Simulation summary

When V₄Mo in No. 166 (at 16 GPa) is calculated with DFT-r2SCAN, the change in volume is -6.598 %.